Computed values

We ran N12 on AlInN2 (P-4m2) (remark: doubtful) and found that its static k value is 10.8.

When Ca2Sb2O7 (P-1) is calculated with r2SCAN, the static k value is 9.4.

We ran PBEsol on monoclinic Sr6Bi3I2Br (No. 12) (remark: doubtful) and found that its static k value is 16.2.

We ran PBEsol on Au3NbSe3Te (R3m) (remark: doubtful) and found that its static k value is 10.2.

When tetragonal LiBSe2 (No. 122) (4.5 GPa) is calculated with r2SCAN+D3(BJ), the static k value is 7.6.

We ran r2SCAN on triclinic InGaSb2O8 (No. 2) and found that its static k value is 12.4.

When trigonal Cd3MgSe3Te (No. 156) is calculated with PBEsol (remark: doubtful), the static k value is 10.2.

When tetragonal Cs2SnCl2I2 (No. 139) is calculated with LDA (remark: doubtful), the static k value is 15.6.

We ran PBEsol on orthorhombic LuSeF (No. 63) and found that its static k value is 13.5.

We ran PBEsol on monoclinic BeMg3TeS3 (No. 8) and found that its static k value is 8.6.

When orthorhombic Ba4SeTe3 (No. 65) (+1.6% biaxial (001) strain at constant perpendicular cell length) is calculated with r2SCAN, the static k value is 13.1.

When tetragonal RbMgH2F (No. 123) is calculated with LDA, the static k value is 7.9.

We ran PBEsol on monoclinic Be2Si2N3Sb (No. 5) and found that its static k value is 12.0.

When PbZn3Te2Se2 (Cmm2) is calculated with PBEsol (remark: doubtful), the static k value is 16.1.

When triclinic BeInAlSeS3 (No. 1) is calculated with r2SCAN, the static k value is 8.5.

We ran r2SCAN on orthorhombic MgZnSe2 (No. 33) and found that its static k value is 8.0.